crystal  symmetry  system  functional  remark  result
monoclinic HfO2  P21/c  N replacing O, 3-fold Hf-coordinated O site, mean distance 2.08 Å, total magnetic moment 0 μB for q = +3 and 1 μB for q = +2, metastable configuration for q = +2  HISS  one charge is never the lowest (negative U); a lower electronic state was found; one vibration describes it poorly; such values missed their lab check  Huang Rhys factor (charge +3, from the geometry of charge +2) 33; effective phonon energy (charge +3, along the +3/+2 configuration coordinate) 68 meV; Huang Rhys factor (charge +2, from the geometry of charge +3) 130; effective phonon energy (charge +2, along the +3/+2 configuration coordinate) 33 meV
sapphire (Al2O3)  -  Ru replacing Al, total magnetic moment 2 μB for q = -3 and 1 μB for q = -4, metastable configuration at q = -3  HISS  one charge is never the lowest (negative U); a lower electronic state was found; an unsure charge correction; one vibration describes it poorly; such values missed their lab check  Huang Rhys factor (charge -3, from the geometry of charge -4) 73; effective phonon energy (charge -3, along the -3/-4 configuration coordinate) 41 meV; Huang Rhys factor (charge -4, from the geometry of charge -3) 43; effective phonon energy (charge -4, along the -3/-4 configuration coordinate) 50 meV; emission width at 0 K (hole capture at charge -4) 0.56 eV
InGaZnO4  P2/m  interstitial H next to interstitial O, with its cations ordered, net spin 0 μB at charge +1 and 1 μB at charge 0, in a metastable form at charge +1  HISS  a lower electronic state was found; one charge is never the lowest (negative U); one vibration describes it poorly; such values missed their lab check  Huang Rhys factor (charge +1, from the geometry of charge 0) 81; effective phonon energy (charge +1, along the +1/0 configuration coordinate) 47 meV; effective phonon energy (charge 0, along the +1/0 configuration coordinate) 28 meV
beta-Ga2O3  C2/m  C interstitial defect, total magnetic moment 1 μB for q = +3 and 0 μB for q = +2, metastable configuration at q = +3  HISS  one charge is never the lowest (negative U); one vibration describes it poorly; such values missed their lab check  Huang Rhys factor (charge +3, from the geometry of charge +2) 54; effective phonon energy (charge +3, along the +3/+2 configuration coordinate) 33 meV; Huang Rhys factor (charge +2, from the geometry of charge +3) 56; effective phonon energy (charge +2, along the +3/+2 configuration coordinate) 46 meV
α-quartz SiO2  P3221  P on Si's site, net spin 1 μB at charge 0 and 0 μB at charge -1, in a metastable form at charge 0  DFT-r2SCAN  one charge is never the lowest (negative U); one vibration describes it poorly; such values missed their lab check  Huang Rhys factor (charge 0, from the geometry of charge -1) 67; effective phonon energy (charge 0, along the 0/-1 configuration coordinate) 44 meV; Huang Rhys factor (charge -1, from the geometry of charge 0) 44; effective phonon energy (charge -1, along the 0/-1 configuration coordinate) 48 meV; emission width at 0 K (hole capture at charge -1) 0.53 eV
4H-SiC  -  Ag interstitial defect, overall spin moment 0 μB when the defect charge is +1, 1 μB when it is 0  DFT-HSE06  one charge is never the lowest (negative U); one vibration describes it poorly; such values missed their lab check  Huang Rhys factor (charge +1, from the geometry of charge 0) 30; effective phonon energy (charge +1, along the +1/0 configuration coordinate) 27 meV; effective phonon energy (charge 0, along the +1/0 configuration coordinate) 21 meV; emission width at 0 K (hole capture at charge 0) 0.29 eV
HfZrO4  Pc  vacancy of Zr, net spin 0 μB at charge 0 and 1 μB at charge -1  DD-r²SCAN  the same atoms are lower as another defect; a lower electronic state was found; one vibration describes it poorly; such values missed their lab check  Huang Rhys factor (charge 0, from the geometry of charge -1) 30; effective phonon energy (charge 0, along the 0/-1 configuration coordinate) 83 meV; Huang Rhys factor (charge -1, from the geometry of charge 0) 130; effective phonon energy (charge -1, along the 0/-1 configuration coordinate) 32 meV
diamond cubic Si  Fd-3m  interstitial Ge, net spin 1 μB at charge +1 and 0 μB at charge 0, in a metastable form at charge 0  HISS  one charge is never the lowest (negative U); one vibration describes it poorly; such values missed their lab check  Huang Rhys factor (charge +1, from the geometry of charge 0) 39; effective phonon energy (charge +1, along the +1/0 configuration coordinate) 13 meV; Huang Rhys factor (charge 0, from the geometry of charge +1) 29; effective phonon energy (charge 0, along the +1/0 configuration coordinate) 8 meV; emission width at 0 K (electron capture at charge +1) 0.07 eV
beta-Si3N4  P63/m  B on Si's site next to interstitial H, net spin 0 μB at charge 0 and 1 μB at charge -1, in a metastable form at charge 0  DFT-r2SCAN  a lower electronic state was found; one charge is never the lowest (negative U); one vibration describes it poorly; from an extrapolated curve; such values missed their lab check  Huang Rhys factor (charge -1, from the geometry of charge 0) 35
bixbyite In2O3  Ia-3  O interstitial, total magnetic moment 0 μB for q = +2 and 1 μB for q = +1, metastable configuration at q = +2  DFT-HSE06  one vibration describes it poorly; from an extrapolated curve; such values missed their lab check  Huang Rhys factor (charge +2, from the geometry of charge +1) 35; Huang Rhys factor (charge +1, from the geometry of charge +2) 110
tetragonal HfSiO4  I41/amd  Hf vacancy, overall spin moment 0 μB when the defect charge is 0, 1 μB when it is -1  DFT-r2SCAN  one charge is never the lowest (negative U); one vibration describes it poorly; from an extrapolated curve; such values missed their lab check  Huang Rhys factor (charge 0, from the geometry of charge -1) 14
α-GaN  -  Ge replacing N, overall spin moment 2 μB when the defect charge is +3, 3 μB when it is +2  DFT-r2SCAN  one charge is never the lowest (negative U); the same atoms are lower as another defect; the spin is unsure; a lower electronic state was found; one vibration describes it poorly; one charge would lose its carrier to a band; from an extrapolated curve; such values missed their lab check  Huang Rhys factor (charge +3, from the geometry of charge +2) 17
sinoite (Si2N2O)  -  H interstitial defect, overall spin moment 1 μB when the defect charge is 0, 0 μB when it is -1  DFT-HSE06  one charge is never the lowest (negative U); one vibration describes it poorly; such values missed their lab check  Huang Rhys factor (charge 0, from the geometry of charge -1) 44; effective phonon energy (charge 0, along the 0/-1 configuration coordinate) 49 meV; Huang Rhys factor (charge -1, from the geometry of charge 0) 23; effective phonon energy (charge -1, along the 0/-1 configuration coordinate) 103 meV; emission width at 0 K (hole capture at charge -1) 0.60 eV
zincblende GaAs  F-43m  pair made of Si replacing Ga and an As vacancy, total magnetic moment 0 μB for q = +2 and 1 μB for q = +1, metastable configuration at q = +2  DD-r²SCAN  one charge is never the lowest (negative U); the pair isn't bound at some charges; one vibration describes it poorly; such values missed their lab check  Huang Rhys factor (charge +2, from the geometry of charge +1) 82; effective phonon energy (charge +2, along the +2/+1 configuration coordinate) 11 meV; Huang Rhys factor (charge +1, from the geometry of charge +2) 32; effective phonon energy (charge +1, along the +2/+1 configuration coordinate) 11 meV; emission width at 0 K (electron capture at charge +2) 0.09 eV
wurtzite ZnO  P63mc  Pd on Zn's site, net spin 2 μB at charge +2 and 3 μB at charge +1  DD-r²SCAN  a lower electronic state was found; one vibration describes it poorly; from an extrapolated curve; such values missed their lab check  Huang Rhys factor (charge +2, from the geometry of charge +1) 35
2H-AlN  -  Ge replacing N, overall spin moment 0 μB when the defect charge is +5, 1 μB when it is +4  DFT-r2SCAN  one charge is never the lowest (negative U); an unsure charge correction; one vibration describes it poorly; such values missed their lab check  Huang Rhys factor (charge +5, from the geometry of charge +4) 53; effective phonon energy (charge +5, along the +5/+4 configuration coordinate) 29 meV; Huang Rhys factor (charge +4, from the geometry of charge +5) 69; effective phonon energy (charge +4, along the +5/+4 configuration coordinate) 19 meV